DFT results

compound & case & functional & remark & result \\
\hline
Hf(NH)Cl4 adsorbate on the Hf/N-terminated HfN(100) facet & - & rev-vdW-DF2 & the program warned about an electronic state & shortest Hf-N distance (adsorbate Hf, surface N) 2.33 Å; shortest bond from adsorbate Hf to surface Hf 3.21 Å; shortest Cl-Hf distance (adsorbate Cl, surface Hf) 2.54 Å; shortest N-Hf distance (adsorbate N, surface Hf) 2.07 Å; longest intra-adsorbate Hf-Cl bond length 2.70 Å; length of the Hf–N bond in the adsorbed state 2.00 Å \\
Hf(NMe2)4 adsorbed on bare β-Mo2N(001) & not dissociated, surface concentration 0.69E14 cm-2 & vdW-DF2 & the surface is metastable, as it has a lower form & shortest adsorbate–surface Hf–N distance 2.33 Å \\
HfCl4 adsorption complex on fully NH-terminated TiN(111), the NH sitting in the following N layer positions & not dissociated, surface concentration 1.08E14 cm-2 & r²SCAN+rVV10 & an idealized termination & shortest adsorbate–surface Hf–N distance 2.28 Å; N-H(surf)···Cl hydrogen bond length (shortest, H···Cl) 2.25 Å; largest change in Hf–Cl bond distance upon adsorption 0.178 Å \\
Hf(OtBu)4 adsorbed on amorphous Si3N4 with 4.3 NH2 and 4.3 NH per nm² & not dissociated, surface concentration 0.43E14 cm-2 & r²SCAN+rVV10 & one small patch, and a learned potential made the glass; the surface is metastable, as it has a lower form & shortest adsorbate–surface Hf–N distance 2.61 Å; N-H(surf)···O hydrogen bond length (shortest, H···O) 2.20 Å; largest change in Hf–O bond distance upon adsorption 0.066 Å; largest change in C–O bond distance upon adsorption 0.019 Å \\